Relaxed structures from a DFT study of Co at the coincidence interface of Mo(110) with Al-terminated α-Al2O3(0001)

They can include metastable forms and reference structures, such as a clean host or a free molecule. Learned potentials proposed many of the starting structures, and made any amorphous part.

A periodic cell (Al32CoMo70O48, net moment 1.6 μB), relaxed in r2SCAN with the first 27 atoms held:
151
Lattice="6.3667 5.1451 0 -5.4572 7.7176 0 0.1768 0.0924 24.0714" pbc="T T T"
O 5.239 6.445 20.442
O 1.099 3.025 20.467
O 3.167 4.872 20.519
O 0.704 5.77 20.513
O -1.648 6.896 20.548
O 0.429 8.667 20.546
O -2.083 9.647 20.523
O 0.149 11.355 20.457
O -1.373 4.248 20.568
O 2.981 7.551 20.59
O -4.165 8.044 20.561
O 2.474 10.257 20.609
Al -0.515 2.808 21.089
Al 4.003 3.462 21.083
Al -3.272 6.664 21.111
Al 1.34 7.282 21.09
Mo -1.256 5.036 23.339
Mo 3.264 7.663 23.337
Mo 2.335 2.534 23.378
Mo 1.412 5.126 23.393
Mo -4.881 7.73 23.399
Mo 2.358 10.253 23.37
Mo 4.191 5.142 23.454
Mo -2.11 7.685 23.47
Mo -0.348 10.283 23.501
Mo 0.545 7.733 23.584
Mo -0.367 2.527 23.663
Mo 1.315 1.162 1.514
Mo 3.091 3.747 1.48
Mo -2.37 3.762 1.493
Mo 0.395 3.776 1.537
Mo -3.245 6.32 1.475
Mo -0.536 6.308 1.527
Mo 2.202 6.331 1.499
Mo -1.452 8.917 1.54
Mo 1.319 8.899 1.533
Mo 0.4 11.468 1.487
Mo 4.899 6.298 1.568
Mo -0.523 2.473 3.746
Mo 2.205 2.472 3.75
Mo -1.439 5.041 3.738
Mo 1.3 5.04 3.743
Mo 4.025 5.039 3.741
Mo -5.062 7.614 3.749
Mo -0.525 10.194 3.742
Mo 2.206 10.192 3.742
Mo -2.341 7.613 3.751
Mo 0.388 7.615 3.75
Mo 3.11 7.626 3.757
Mo 1.293 1.194 5.962
Mo -2.337 3.766 5.97
Mo 0.393 3.774 5.972
Mo 3.133 3.772 5.982
Mo -3.235 6.338 5.97
Mo -0.505 6.344 5.967
Mo 2.214 6.338 5.964
Mo 4.928 6.338 5.967
Mo -1.432 8.913 5.97
Mo 1.294 8.912 5.986
Mo 0.398 11.475 5.968
Mo -0.517 2.493 8.182
Mo 2.248 2.498 8.187
Mo -1.424 5.061 8.2
Mo 1.314 5.074 8.196
Mo 4.038 5.057 8.173
Mo -5.074 7.64 8.158
Mo -2.325 7.624 8.173
Mo 0.4 7.639 8.168
Mo 3.119 7.622 8.208
Mo -0.505 10.201 8.216
Mo 2.207 10.197 8.204
Mo 1.251 1.184 10.331
Mo -2.342 3.784 10.403
Mo 0.496 3.799 10.383
Mo 3.146 3.766 10.45
Mo 2.223 6.33 10.366
Mo -3.221 6.401 10.428
Mo -0.496 6.367 10.396
Mo -1.417 8.882 10.42
Mo 0.469 11.57 10.379
Mo 4.926 6.355 10.456
Mo 1.327 8.926 10.488
Co -0.586 10.406 12.15
Mo 2.144 1.986 12.423
Mo -0.486 2.628 12.352
Mo -1.376 5.047 12.371
Mo 2.342 10.369 12.459
Al 2.947 7.71 12.856
Al 6.047 5.075 13.116
Al 1.669 4.66 13.153
Al -1.011 8.346 13.33
O 0.462 1.558 13.901
O 0.002 4.36 13.947
O 2.298 6.222 13.87
O 4.407 7.622 13.942
O -2.355 5.583 14.025
O -0.232 6.974 14.043
O -2.671 8.354 14.024
O 1.885 8.798 13.967
O 1.59 11.569 14.015
O 2.433 3.273 14.093
O 4.574 4.967 14.062
O -0.446 9.928 14.083
Al 4.041 3.512 14.979
Al -3.271 6.807 14.975
Al 1.272 7.347 14.982
Al -0.569 2.885 15.057
Al 3.78 6.2 15.234
Al -0.852 5.661 15.297
Al 1.023 10.091 15.29
Al 1.931 1.789 15.36
O -4.104 7.941 16.149
O 0.881 3.045 16.198
O -1.377 4.083 16.155
O 3.183 4.696 16.157
O 0.749 5.945 16.155
O 5.301 6.623 16.172
O -1.844 6.93 16.218
O 2.741 7.515 16.166
O 0.475 8.53 16.187
O -1.977 9.84 16.219
O 2.563 10.485 16.191
O 0.011 11.379 16.218
Al 1.614 4.592 17.063
Al 6.144 5.216 17.058
Al -1.122 8.442 17.099
Al 3.411 9.074 17.053
Al -0.448 2.833 17.628
Al 4.1 3.466 17.582
Al -3.188 6.676 17.597
Al 1.361 7.338 17.579
O 0.409 1.418 18.342
O 0.214 4.39 18.349
O 4.759 5.022 18.33
O 2.476 3.376 18.357
O -2.341 5.294 18.402
O 2.22 5.954 18.368
O -0.258 7.213 18.383
O 4.292 7.886 18.378
O -2.526 8.225 18.379
O 2.041 8.87 18.383
O -0.52 9.77 18.377
O 1.57 11.714 18.384
Al 1.908 1.758 19.403
Al -0.794 5.643 19.418
Al 3.759 6.283 19.39
Al 1.003 10.107 19.42
Al 1.65 4.522 19.635
Al 6.166 5.147 19.64
Al -1.104 8.385 19.683
Al 3.472 9.049 19.68

A periodic cell (Al32CoMo70O48, net moment 1.2 μB), relaxed in r2SCAN with the first 27 atoms held:
151
Lattice="6.3667 5.1451 0 -5.4572 7.7176 0 0.1768 0.0924 24.0714" pbc="T T T"
O 5.239 6.445 20.442
O 1.099 3.025 20.467
O 3.167 4.872 20.519
O 0.704 5.77 20.513
O -1.648 6.896 20.548
O 0.429 8.667 20.546
O -2.083 9.647 20.523
O 0.149 11.355 20.457
O -1.373 4.248 20.568
O 2.981 7.551 20.59
O -4.165 8.044 20.561
O 2.474 10.257 20.609
Al -0.515 2.808 21.089
Al 4.003 3.462 21.083
Al -3.272 6.664 21.111
Al 1.34 7.282 21.09
Mo -1.256 5.036 23.339
Mo 3.264 7.663 23.337
Mo 2.335 2.534 23.378
Mo 1.412 5.126 23.393
Mo -4.881 7.73 23.399
Mo 2.358 10.253 23.37
Mo 4.191 5.142 23.454
Mo -2.11 7.685 23.47
Mo -0.348 10.283 23.501
Mo 0.545 7.733 23.584
Mo -0.367 2.527 23.663
Mo 1.304 1.142 1.512
Mo -2.381 3.742 1.492
Mo 3.08 3.727 1.48
Mo 0.386 3.757 1.537
Mo -3.254 6.3 1.47
Mo -0.546 6.288 1.522
Mo 2.192 6.312 1.494
Mo -1.464 8.896 1.535
Mo 1.309 8.88 1.533
Mo 0.39 11.45 1.487
Mo 4.888 6.278 1.561
Mo -0.539 2.437 3.742
Mo 2.187 2.436 3.746
Mo -1.456 5.003 3.733
Mo 1.281 5.005 3.738
Mo 4.006 5.004 3.735
Mo -5.081 7.58 3.741
Mo -2.359 7.577 3.745
Mo 0.368 7.577 3.743
Mo -0.543 10.159 3.74
Mo 2.188 10.157 3.736
Mo 3.094 7.586 3.752
Mo 1.263 1.139 5.957
Mo -2.357 3.704 5.958
Mo 0.37 3.712 5.964
Mo 3.1 3.721 5.976
Mo -3.271 6.282 5.95
Mo -0.532 6.289 5.959
Mo 2.188 6.281 5.962
Mo 4.906 6.279 5.967
Mo -1.464 8.863 5.963
Mo 1.27 8.855 5.975
Mo 0.36 11.423 5.96
Mo -2.358 7.568 8.149
Mo 2.161 10.1 8.145
Mo -0.552 2.413 8.183
Mo 2.195 2.425 8.197
Mo -1.439 4.987 8.166
Mo 1.28 5.006 8.196
Mo 3.998 4.981 8.177
Mo 3.095 7.544 8.205
Mo -5.121 7.559 8.178
Mo 0.365 7.569 8.159
Mo -0.548 10.144 8.198
Mo -3.283 6.216 10.241
Mo 1.183 1.065 10.333
Mo -2.365 3.687 10.39
Mo 0.424 3.747 10.376
Mo -0.549 6.322 10.405
Mo 2.176 6.265 10.371
Mo -1.427 8.884 10.391
Mo 0.381 11.371 10.426
Mo 3.094 3.67 10.476
Mo 4.907 6.227 10.488
Mo 1.281 8.844 10.456
Co -2.69 7.542 12.028
Mo 2.08 2.083 12.427
Mo -0.479 2.561 12.357
Mo -1.463 5.031 12.392
Mo 2.322 10.347 12.436
Al 2.971 7.678 12.84
Al 1.653 4.729 13.138
Al 6.064 5.092 13.152
Al -0.854 8.496 13.336
O -0.006 4.376 13.906
O 2.318 6.242 13.889
O 4.421 7.645 13.943
O 1.905 8.809 13.902
O 0.468 1.591 13.985
O 2.451 3.322 14.046
O -2.615 8.361 13.995
O 1.621 11.58 14.004
O 4.597 5.012 14.081
O -2.286 5.587 14.117
O -0.194 7.043 14.059
O -0.393 9.995 14.098
Al 4.063 3.531 14.939
Al -3.248 6.806 14.998
Al 1.301 7.38 14.989
Al -0.559 2.915 15.06
Al -0.83 5.706 15.305
Al 3.797 6.216 15.252
Al 1.007 10.134 15.31
Al 1.923 1.806 15.364
O -4.093 7.954 16.148
O 0.898 3.076 16.193
O -1.354 4.105 16.173
O 3.192 4.705 16.154
O 0.769 5.968 16.159
O 5.309 6.653 16.194
O -1.83 6.957 16.241
O 2.759 7.543 16.162
O 0.5 8.555 16.199
O -1.976 9.854 16.2
O 2.564 10.501 16.197
O 0.016 11.413 16.228
Al 1.624 4.607 17.064
Al 6.152 5.238 17.065
Al -1.113 8.466 17.096
Al 3.423 9.095 17.055
Al -0.447 2.85 17.624
Al 4.101 3.487 17.566
Al -3.178 6.694 17.61
Al 1.366 7.354 17.583
O 0.414 1.433 18.342
O 4.763 5.035 18.334
O 2.482 3.387 18.356
O 0.221 4.401 18.352
O -2.338 5.305 18.406
O 2.226 5.967 18.367
O -0.252 7.225 18.388
O 4.296 7.899 18.384
O -2.522 8.242 18.383
O 2.046 8.882 18.387
O -0.519 9.786 18.371
O 1.577 11.727 18.388
Al 1.911 1.765 19.401
Al -0.79 5.647 19.417
Al 3.761 6.288 19.389
Al 1.003 10.112 19.418
Al 1.651 4.524 19.634
Al 6.166 5.149 19.642
Al -1.103 8.387 19.682
Al 3.473 9.051 19.682

A periodic cell (Al32CoMo70O48, net moment 1.8 μB), relaxed in r2SCAN with the first 27 atoms held:
151
Lattice="6.3667 5.1451 0 -5.4572 7.7176 0 0.1768 0.0924 24.0714" pbc="T T T"
O 5.239 6.445 20.442
O 1.099 3.025 20.467
O 3.167 4.872 20.519
O 0.704 5.77 20.513
O -1.648 6.896 20.548
O 0.429 8.667 20.546
O -2.083 9.647 20.523
O 0.149 11.355 20.457
O -1.373 4.248 20.568
O 2.981 7.551 20.59
O -4.165 8.044 20.561
O 2.474 10.257 20.609
Al -0.515 2.808 21.089
Al 4.003 3.462 21.083
Al -3.272 6.664 21.111
Al 1.34 7.282 21.09
Mo -1.256 5.036 23.339
Mo 3.264 7.663 23.337
Mo 2.335 2.534 23.378
Mo 1.412 5.126 23.393
Mo -4.881 7.73 23.399
Mo 2.358 10.253 23.37
Mo 4.191 5.142 23.454
Mo -2.11 7.685 23.47
Mo -0.348 10.283 23.501
Mo 0.545 7.733 23.584
Mo -0.367 2.527 23.663
Mo 1.306 1.154 1.515
Mo 3.082 3.74 1.482
Mo -2.379 3.755 1.496
Mo 0.386 3.769 1.54
Mo -3.253 6.312 1.474
Mo -0.545 6.302 1.527
Mo 2.193 6.324 1.5
Mo -1.461 8.909 1.542
Mo 1.31 8.892 1.536
Mo 0.391 11.462 1.49
Mo 4.889 6.291 1.566
Mo -0.54 2.462 3.749
Mo -1.458 5.031 3.741
Mo 1.281 5.031 3.744
Mo 4.008 5.028 3.743
Mo -5.081 7.601 3.749
Mo -0.543 10.183 3.746
Mo 2.186 10.183 3.747
Mo 2.188 2.459 3.754
Mo -2.358 7.601 3.753
Mo 0.371 7.604 3.755
Mo 3.093 7.613 3.759
Mo 1.273 1.171 5.964
Mo -2.369 3.752 5.97
Mo 0.362 3.758 5.972
Mo 3.103 3.753 5.98
Mo -3.269 6.323 5.974
Mo -0.536 6.33 5.974
Mo 2.186 6.321 5.972
Mo 4.907 6.318 5.967
Mo -1.456 8.895 5.975
Mo 1.265 8.896 5.986
Mo 0.369 11.456 5.98
Mo -0.544 2.473 8.156
Mo 2.202 2.46 8.171
Mo 3.996 5.026 8.177
Mo -1.454 5.051 8.193
Mo 1.283 5.055 8.203
Mo -5.125 7.597 8.188
Mo -2.363 7.602 8.196
Mo 0.368 7.618 8.178
Mo 3.086 7.607 8.204
Mo -0.548 10.176 8.232
Mo 2.17 10.181 8.209
Mo 1.211 1.131 10.33
Mo -2.365 3.771 10.371
Mo 0.433 3.771 10.362
Mo 2.189 6.299 10.385
Mo -3.272 6.357 10.422
Mo -0.53 6.359 10.43
Mo 4.912 6.352 10.401
Mo 3.08 3.676 10.474
Mo -1.461 8.884 10.45
Mo 1.283 8.9 10.499
Mo 0.388 11.454 10.459
Co 3.934 5.156 12.229
Mo -0.531 2.566 12.336
Mo 2.112 1.967 12.395
Mo -1.433 5.012 12.379
Mo 2.284 10.282 12.425
Al 2.949 7.683 12.846
Al 1.599 4.637 13.148
Al 6.221 5.087 13.154
Al -0.936 8.458 13.282
O 0.454 1.559 13.945
O 2.321 6.185 13.891
O -0.013 4.355 13.952
O 4.636 4.968 14.04
O -0.21 7.026 14.024
O 4.402 7.62 13.958
O -2.642 8.373 13.995
O 1.924 8.781 13.957
O 1.648 11.539 14.007
O 2.445 3.264 14.06
O -2.286 5.574 14.076
O -0.389 9.94 14.093
Al 4.071 3.466 14.943
Al -3.22 6.808 14.963
Al 1.274 7.357 14.983
Al -0.562 2.887 15.061
Al 1.946 1.788 15.348
Al -0.835 5.673 15.286
Al 3.777 6.213 15.28
Al 1.026 10.097 15.293
O 3.199 4.684 16.133
O 0.762 5.945 16.146
O -4.087 7.936 16.136
O 0.896 3.045 16.192
O -1.358 4.077 16.175
O 5.309 6.618 16.178
O -1.823 6.938 16.225
O 2.75 7.518 16.173
O 0.5 8.53 16.207
O -1.968 9.841 16.215
O 2.575 10.485 16.195
O 0.023 11.398 16.207
Al 1.625 4.589 17.055
Al 6.163 5.218 17.059
Al -1.111 8.446 17.096
Al 3.421 9.082 17.056
Al -0.444 2.842 17.625
Al 4.107 3.47 17.567
Al -3.179 6.678 17.589
Al 1.366 7.345 17.583
O 0.414 1.423 18.338
O 0.223 4.393 18.349
O 4.764 5.024 18.327
O 2.484 3.381 18.352
O -2.336 5.297 18.405
O 2.227 5.955 18.361
O -0.251 7.214 18.388
O 4.297 7.887 18.382
O -2.521 8.229 18.378
O 2.048 8.873 18.389
O -0.514 9.776 18.373
O 1.577 11.719 18.382
Al 1.912 1.76 19.399
Al -0.791 5.644 19.416
Al 3.762 6.284 19.387
Al 1.005 10.109 19.419
Al 1.652 4.523 19.631
Al 6.167 5.148 19.639
Al -1.103 8.385 19.681
Al 3.474 9.05 19.681

A periodic cell (Al32CoMo70O48, net moment 1.7 μB), relaxed in r2SCAN with the first 27 atoms held:
151
Lattice="6.3667 5.1451 0 -5.4572 7.7176 0 0.1768 0.0924 24.0714" pbc="T T T"
O 5.239 6.445 20.442
O 1.099 3.025 20.467
O 3.167 4.872 20.519
O 0.704 5.77 20.513
O -1.648 6.896 20.548
O 0.429 8.667 20.546
O -2.083 9.647 20.523
O 0.149 11.355 20.457
O -1.373 4.248 20.568
O 2.981 7.551 20.59
O -4.165 8.044 20.561
O 2.474 10.257 20.609
Al -0.515 2.808 21.089
Al 4.003 3.462 21.083
Al -3.272 6.664 21.111
Al 1.34 7.282 21.09
Mo -1.256 5.036 23.339
Mo 3.264 7.663 23.337
Mo 2.335 2.534 23.378
Mo 1.412 5.126 23.393
Mo -4.881 7.73 23.399
Mo 2.358 10.253 23.37
Mo 4.191 5.142 23.454
Mo -2.11 7.685 23.47
Mo -0.348 10.283 23.501
Mo 0.545 7.733 23.584
Mo -0.367 2.527 23.663
Mo 1.296 1.131 1.513
Mo -2.39 3.732 1.492
Mo 0.378 3.746 1.541
Mo 3.072 3.717 1.48
Mo -3.263 6.29 1.471
Mo -0.555 6.277 1.522
Mo 2.183 6.302 1.497
Mo -1.471 8.886 1.539
Mo 1.299 8.869 1.536
Mo 0.382 11.44 1.489
Mo 4.881 6.268 1.561
Mo -0.557 2.419 3.743
Mo 2.174 2.416 3.749
Mo -1.474 4.988 3.735
Mo 1.266 4.986 3.74
Mo 3.992 4.985 3.739
Mo -5.096 7.562 3.744
Mo -2.374 7.56 3.748
Mo 0.353 7.561 3.749
Mo -0.561 10.141 3.741
Mo 2.172 10.139 3.742
Mo 3.077 7.566 3.752
Mo 1.242 1.111 5.962
Mo -2.388 3.676 5.968
Mo 0.347 3.682 5.961
Mo 3.082 3.687 5.976
Mo 4.883 6.247 5.968
Mo -3.303 6.263 5.962
Mo -0.563 6.261 5.956
Mo 2.163 6.252 5.963
Mo -1.486 8.833 5.973
Mo 1.241 8.831 5.976
Mo 0.341 11.394 5.969
Mo -1.497 4.945 8.138
Mo 0.342 7.534 8.149
Mo -0.582 2.371 8.182
Mo 2.182 2.384 8.194
Mo 3.97 4.947 8.178
Mo 1.253 4.957 8.178
Mo -5.158 7.531 8.196
Mo -2.399 7.532 8.173
Mo 3.06 7.507 8.2
Mo -0.576 10.098 8.226
Mo 2.138 10.101 8.177
Mo 0.401 3.676 10.333
Mo -3.31 6.248 10.346
Mo -0.613 6.211 10.306
Mo 1.187 1.034 10.375
Mo -2.421 3.661 10.372
Mo 2.177 6.186 10.389
Mo 0.346 11.379 10.42
Mo 3.069 3.625 10.475
Mo 4.853 6.213 10.492
Mo -1.504 8.804 10.486
Mo 1.248 8.821 10.471
Co 0.465 7.104 12.185
Mo -1.472 4.98 12.333
Mo 2.05 1.984 12.397
Mo -0.533 2.569 12.351
Mo 2.188 10.254 12.385
Al 2.99 7.672 12.845
Al 6.065 5.102 13.149
Al 1.693 4.685 13.151
Al -1.023 8.613 13.354
O 0.446 1.602 13.948
O 0.02 4.404 13.917
O 2.308 6.246 13.918
O 2.47 3.294 14.046
O -2.221 5.66 14.042
O -0.176 7.176 14.047
O 4.417 7.657 13.966
O -2.672 8.423 14.024
O 1.97 8.834 13.978
O 1.645 11.591 13.95
O 4.597 5.031 14.085
O -0.371 10.035 14.108
Al 4.071 3.552 14.948
Al -3.228 6.836 14.934
Al 1.326 7.421 15.029
Al -0.541 2.929 15.054
Al -0.826 5.7 15.283
Al 3.808 6.232 15.27
Al 1.029 10.153 15.309
Al 1.948 1.819 15.363
O 0.764 5.989 16.146
O -4.085 7.956 16.137
O 0.908 3.083 16.191
O -1.35 4.116 16.159
O 3.196 4.719 16.158
O 5.324 6.667 16.198
O -1.811 6.976 16.208
O 2.772 7.549 16.194
O 0.515 8.579 16.219
O -1.958 9.873 16.216
O 2.591 10.521 16.177
O 0.03 11.43 16.228
Al 1.624 4.621 17.06
Al 6.166 5.245 17.063
Al -1.105 8.474 17.097
Al 3.436 9.114 17.058
Al -0.44 2.85 17.622
Al 4.107 3.49 17.57
Al -3.176 6.703 17.575
Al 1.374 7.37 17.602
O 0.421 1.437 18.342
O 0.223 4.407 18.346
O 4.767 5.041 18.334
O 2.484 3.394 18.358
O -2.333 5.316 18.395
O 2.225 5.973 18.369
O -0.248 7.23 18.389
O 4.304 7.907 18.386
O -2.516 8.243 18.375
O 2.054 8.895 18.392
O -0.514 9.792 18.379
O 1.584 11.732 18.384
Al 1.914 1.766 19.399
Al -0.791 5.65 19.414
Al 3.764 6.289 19.389
Al 1.007 10.117 19.418
Al 1.651 4.524 19.634
Al 6.168 5.15 19.64
Al -1.103 8.388 19.682
Al 3.475 9.054 19.682

A periodic cell (Al32CoMo69O48, net moment 1.5 μB), relaxed in r2SCAN with the first 27 atoms held:
150
Lattice="6.3667 5.1451 0 -5.4572 7.7176 0 0.1768 0.0924 24.0714" pbc="T T T"
O 5.239 6.445 20.442
O 1.099 3.025 20.467
O 3.167 4.872 20.519
O 0.704 5.77 20.513
O -1.648 6.896 20.548
O 0.429 8.667 20.546
O -2.083 9.647 20.523
O 0.149 11.355 20.457
O -1.373 4.248 20.568
O 2.981 7.551 20.59
O -4.165 8.044 20.561
O 2.474 10.257 20.609
Al -0.515 2.808 21.089
Al 4.003 3.462 21.083
Al -3.272 6.664 21.111
Al 1.34 7.282 21.09
Mo -1.256 5.036 23.339
Mo 3.264 7.663 23.337
Mo 2.335 2.534 23.378
Mo 1.412 5.126 23.393
Mo -4.881 7.73 23.399
Mo 2.358 10.253 23.37
Mo 4.191 5.142 23.454
Mo -2.11 7.685 23.47
Mo -0.348 10.283 23.501
Mo 0.545 7.733 23.584
Mo -0.367 2.527 23.663
Mo 1.303 1.137 1.524
Mo -2.381 3.741 1.505
Mo 3.08 3.725 1.492
Mo -3.254 6.297 1.482
Mo -0.546 6.287 1.535
Mo 2.191 6.308 1.508
Mo 1.31 8.876 1.544
Mo 0.389 11.445 1.499
Mo 0.386 3.752 1.55
Mo 4.889 6.277 1.572
Mo -1.464 8.894 1.551
Mo -0.539 2.433 3.767
Mo 2.188 2.432 3.773
Mo -1.456 5.001 3.757
Mo 1.279 5.001 3.761
Mo 4.008 4.997 3.76
Mo -5.078 7.575 3.768
Mo -2.357 7.573 3.773
Mo 0.37 7.574 3.771
Mo 3.096 7.581 3.778
Mo -0.54 10.153 3.76
Mo 2.19 10.152 3.765
Mo 1.267 1.129 5.99
Mo -2.359 3.702 6.001
Mo 0.36 3.705 6.001
Mo 3.101 3.709 6
Mo -3.267 6.275 5.999
Mo -0.533 6.286 5.999
Mo 2.188 6.276 5.994
Mo 4.909 6.272 6.002
Mo 1.268 8.849 6.011
Mo -1.462 8.853 5.999
Mo 0.37 11.412 6.002
Mo -0.547 2.402 8.226
Mo 2.199 2.418 8.228
Mo -1.449 4.982 8.235
Mo 1.284 4.997 8.219
Mo 3.999 4.976 8.216
Mo -5.115 7.536 8.222
Mo 3.094 7.544 8.241
Mo -2.37 7.553 8.218
Mo 0.368 7.564 8.207
Mo -0.543 10.126 8.247
Mo 2.188 10.108 8.235
Mo 1.167 1.067 10.379
Mo -2.327 3.64 10.428
Mo 2.193 6.222 10.393
Mo -3.226 6.285 10.441
Mo 0.372 11.361 10.438
Mo 3.09 3.62 10.502
Mo 0.469 3.739 10.461
Mo 4.843 6.146 10.482
Mo -0.538 6.293 10.47
Mo -1.476 8.836 10.481
Mo 1.3 8.847 10.504
Co -0.549 2.413 12.23
Mo 2.131 1.951 12.382
Mo -1.431 4.897 12.407
Mo 2.357 10.301 12.449
Al 2.989 7.676 12.867
Al 1.618 4.682 13.186
Al 6.101 5.218 13.224
Al -0.947 8.498 13.319
O 0.477 1.643 13.942
O 2.298 6.239 13.854
O 4.433 7.654 13.901
O 1.927 8.815 13.937
O 1.634 11.615 13.931
O 2.462 3.3 14.006
O 0.001 4.474 13.99
O -2.305 5.609 14.038
O -0.22 7.087 14.049
O -2.652 8.405 14.001
O 4.597 5.028 14.064
O -0.389 9.987 14.086
Al 4.07 3.534 14.911
Al -3.242 6.839 14.944
Al -0.539 2.931 14.966
Al 1.28 7.387 14.975
Al 3.802 6.235 15.242
Al 1.93 1.818 15.338
Al -0.824 5.705 15.275
Al 1.005 10.125 15.295
O -1.36 4.097 16.145
O 3.188 4.713 16.131
O -4.096 7.956 16.13
O 0.901 3.086 16.171
O 0.764 5.99 16.162
O 5.32 6.662 16.167
O -1.834 6.958 16.212
O 2.756 7.542 16.151
O 0.5 8.561 16.204
O -1.974 9.868 16.2
O 2.566 10.51 16.166
O 0.021 11.421 16.207
Al 1.62 4.611 17.045
Al 6.152 5.248 17.046
Al 3.423 9.097 17.029
Al -1.119 8.468 17.081
Al 4.099 3.486 17.546
Al -0.454 2.853 17.57
Al -3.185 6.693 17.575
Al 1.362 7.353 17.568
O 0.409 1.44 18.33
O 0.218 4.4 18.341
O 4.762 5.035 18.323
O 2.483 3.39 18.351
O -2.341 5.309 18.394
O 2.224 5.969 18.364
O -0.255 7.226 18.386
O 4.298 7.899 18.373
O -2.524 8.24 18.373
O 2.047 8.883 18.38
O -0.521 9.789 18.369
O 1.577 11.727 18.381
Al 1.909 1.771 19.383
Al -0.791 5.647 19.402
Al 3.764 6.291 19.375
Al 1.004 10.116 19.405
Al 1.651 4.525 19.622
Al 6.167 5.151 19.629
Al -1.103 8.387 19.672
Al 3.475 9.051 19.666

A periodic cell (Al32CoMo69O48, net moment 1.9 μB), relaxed in r2SCAN with the first 27 atoms held:
150
Lattice="6.3667 5.1451 0 -5.4572 7.7176 0 0.1768 0.0924 24.0714" pbc="T T T"
O 5.239 6.445 20.442
O 1.099 3.025 20.467
O 3.167 4.872 20.519
O 0.704 5.77 20.513
O -1.648 6.896 20.548
O 0.429 8.667 20.546
O -2.083 9.647 20.523
O 0.149 11.355 20.457
O -1.373 4.248 20.568
O 2.981 7.551 20.59
O -4.165 8.044 20.561
O 2.474 10.257 20.609
Al -0.515 2.808 21.089
Al 4.003 3.462 21.083
Al -3.272 6.664 21.111
Al 1.34 7.282 21.09
Mo -1.256 5.036 23.339
Mo 3.264 7.663 23.337
Mo 2.335 2.534 23.378
Mo 1.412 5.126 23.393
Mo -4.881 7.73 23.399
Mo 2.358 10.253 23.37
Mo 4.191 5.142 23.454
Mo -2.11 7.685 23.47
Mo -0.348 10.283 23.501
Mo 0.545 7.733 23.584
Mo -0.367 2.527 23.663
Mo 1.31 1.161 1.526
Mo 3.085 3.749 1.491
Mo -2.373 3.763 1.505
Mo 0.39 3.777 1.547
Mo -3.249 6.32 1.484
Mo -0.541 6.31 1.537
Mo 2.197 6.332 1.509
Mo 1.315 8.898 1.543
Mo 0.394 11.466 1.498
Mo 4.895 6.3 1.576
Mo -1.458 8.917 1.55
Mo -0.532 2.478 3.767
Mo 2.196 2.473 3.77
Mo -1.449 5.045 3.759
Mo 1.287 5.045 3.764
Mo 4.017 5.045 3.759
Mo -5.071 7.617 3.765
Mo -2.349 7.616 3.772
Mo 0.377 7.617 3.772
Mo 3.102 7.628 3.778
Mo -0.532 10.197 3.76
Mo 2.198 10.196 3.765
Mo 1.28 1.195 5.984
Mo -2.345 3.769 6.007
Mo 0.377 3.776 6.003
Mo 3.116 3.776 5.997
Mo -3.256 6.345 5.999
Mo 2.198 6.343 5.993
Mo 4.921 6.335 5.995
Mo -0.528 6.357 6.011
Mo -1.449 8.92 6.004
Mo 1.283 8.915 6.015
Mo 0.382 11.472 5.994
Mo -0.507 2.473 8.22
Mo 2.226 2.494 8.235
Mo -1.442 5.079 8.241
Mo 1.303 5.08 8.227
Mo 4.016 5.054 8.199
Mo -5.105 7.621 8.215
Mo 3.113 7.626 8.239
Mo -2.378 7.659 8.233
Mo 0.384 7.66 8.21
Mo -0.524 10.215 8.239
Mo 2.203 10.205 8.244
Co 1.199 1.226 10.266
Mo -2.322 3.759 10.411
Mo 0.493 3.796 10.394
Mo 2.209 6.322 10.386
Mo -0.531 6.422 10.43
Mo 0.417 11.507 10.412
Mo 3.131 3.746 10.491
Mo 4.933 6.306 10.476
Mo -3.239 6.484 10.498
Mo -1.491 8.969 10.491
Mo 1.335 8.953 10.509
Mo 2.153 1.883 12.349
Mo -0.453 2.571 12.324
Mo -1.364 5.057 12.372
Mo 2.408 10.371 12.428
Al 2.969 7.683 12.853
Al 1.702 4.638 13.136
Al 6.044 5.065 13.159
Al -0.931 8.456 13.289
O 0.453 1.52 13.905
O 0.03 4.338 13.908
O 2.309 6.204 13.862
O 4.433 7.615 13.916
O 1.916 8.78 13.924
O 2.475 3.209 13.985
O -0.225 7.004 14.007
O -2.639 8.36 13.989
O 1.622 11.559 13.975
O 4.567 4.965 14.059
O -2.308 5.565 14.056
O -0.391 9.932 14.091
Al 4.071 3.471 14.92
Al -0.559 2.877 15.039
Al -3.246 6.805 14.954
Al 1.278 7.345 14.959
Al 3.784 6.18 15.236
Al 1.946 1.775 15.325
Al -0.843 5.672 15.284
Al 1.02 10.086 15.272
O -1.359 4.075 16.148
O 3.179 4.666 16.126
O 0.756 5.938 16.134
O -4.094 7.932 16.128
O 0.899 3.037 16.163
O 5.306 6.619 16.169
O -1.833 6.933 16.213
O 2.753 7.507 16.15
O 0.497 8.516 16.19
O -1.974 9.832 16.203
O 2.569 10.479 16.176
O 0.021 11.384 16.207
Al 1.618 4.581 17.046
Al 6.153 5.21 17.047
Al 3.417 9.071 17.037
Al -1.114 8.443 17.086
Al -0.448 2.829 17.609
Al 4.099 3.464 17.55
Al -3.182 6.675 17.584
Al 1.365 7.339 17.565
O 0.413 1.418 18.333
O 2.48 3.373 18.349
O 0.219 4.384 18.338
O 4.76 5.02 18.321
O -2.337 5.293 18.395
O 2.223 5.951 18.356
O -0.252 7.209 18.381
O 4.296 7.884 18.373
O -2.522 8.224 18.374
O 2.046 8.868 18.378
O -0.518 9.771 18.368
O 1.577 11.714 18.379
Al 1.911 1.76 19.394
Al -0.792 5.643 19.41
Al 3.761 6.281 19.381
Al 1.003 10.108 19.412
Al 1.652 4.522 19.626
Al 6.167 5.147 19.633
Al -1.103 8.384 19.676
Al 3.473 9.049 19.673
